{"formula": "CS2O3F2", "sg": "P3_121", "case": "scheme: MBD, parts: molecules", "xc": "HSE06+MBD (on r²SCAN+rVV10's structures)", "MBD-corrected HSE06 lattice energy E_latt [kJ/mol]": 65.0}